Calculated properties

formula; space group; method; result
KInGa2Cl8; P-3m1; DFT-HSE06; "calculated least direct gap 4.91 eV; calculated band gap with spin-orbit coupling 4.54 eV"
Ba2BeN2; I4/mmm; DFT-HSE06; "calculated least direct gap 1.71 eV; calculated band gap with spin-orbit coupling 1.69 eV"
Nb3SBrCl6; P3m1; DFT-HSE06; "calculated least direct gap 1.71 eV; calculated band gap with spin-orbit coupling 1.71 eV"
BaLaMnNbO6; P1; DFT-HSE06; calculated least direct gap 3.53 eV